First-principles data

When Ca5Ir19P12 (P-62m) is calculated with r²SCAN, the maximum ρλ over the transport axes is 93.8 ×10⁻¹⁶ Ω m².
When Cr4GaAlC2 (P-6m2) is calculated with r²SCAN, the gallium electric field gradient (Vzz) is -12.5 ×10²¹ V/m², the Ga quadrupolar asymmetry parameter ηQ is 0.07, the absolute value of eQV_zz/h at the gallium nucleus is 51.6 MHz, the frequency of the uppermost Ga NQR line is 25.8 MHz, the aluminum electric field gradient (Vzz) is -3.38 ×10²¹ V/m² and the Al quadrupolar asymmetry parameter ηQ is 0.03.